Calculated properties

r2SCAN+rVV10 run on La3YO6 (Ia-3) finished: volume = 17 Å³ per atom
r2SCAN meta-GGA run on CuInGeS4 (I-4) finished: volume = 22 Å³ per atom